First-principles data

crystal, symmetry, system, theory, remark, principal ⁶⁹Ga hyperfine value (smallest in size) [MHz], principal ⁶⁹Ga hyperfine value (middle in size) [MHz], principal ⁶⁹Ga hyperfine value (largest in size) [MHz]
β-Ga2O3, C2/m, "Rh on Ga's site, charge +1, spin 1/2, on the Ga site with 6 O at a mean 2.00 Å, about Cs symmetry, nucleus: Ga with 6 O at 1.92 to 2.10 Å, 3.08 Å from the atom with the most spin, mean of 2 alike", DFT-HSE06, the isotropic part lacks core polarization, -7.05, -8.33, -8.45
wurtzite gallium nitride, -, "F atom occupying a N lattice site next to a P atom occupying a N lattice site, charge +1, spin 1/2, about C1 symmetry, nucleus: Ga with 2 N at 1.92 Å and 1 P at 2.23 Å, with the most spin", DFT-HSE06, this charge is never the stable one; the isotropic part lacks core polarization, 1188, 1189, 1438